Computed values

crystal, space group, theory, remark, energy of mixing from Mg2AgGaS4 and Mg2AgGaSe4 in the I-42m structure [meV/atom]
Mg₂AgGaSe₂S₂, Fmm2, LDA (VWN), doubtful: it includes the strain energy of another functional's geometry, 5.169